First-principles data

- monoclinic zirconium dioxide (space group P2_1/c), C_O-Hf_Zr pair, charge -1, spin 1/2, on the O site with 4 Zr at a mean 2.21 Å, about C1 symmetry, nucleus: O with 2 Zr at 2.05 to 2.06 Å and 1 Hf at 2.16 Å, 2.95 Å from the atom with the most spin: DFT-HSE06 (remark: this charge is never the stable one) isotropic hyperfine interaction with the oxygen-17 nucleus -6.82 MHz, axial component of the ¹⁷O hyperfine tensor, (A∥ − A_iso)/2 -3.38 MHz, ¹⁷O nuclear quadrupole coupling e²Qq/h -0.66 MHz, asymmetry parameter of the electric-field-gradient (EFG) tensor 0.55, Voronoi spin population of the atom 0.022 electrons, s contribution to the site's PAW-sphere spin magnetisation 0.001 electrons
- W substituting for Ni at the Σ9 (221)[1-10] symmetric tilt grain boundary in CsCl-type NiAl, 4.06 solute atoms per nm²: LAK + Landauer transport (remark: the same calculation in r2SCAN missed its lab check on pure metals' clean boundaries; a lower structure may exist; may not be converged) ΔRA relative to the clean boundary 0.24 fΩ m², resistance-area product 1.42 fΩ m², average reflection probability R 60.1 %, area-normalized Landauer conductance 0.4230 ×10¹⁵ S/m²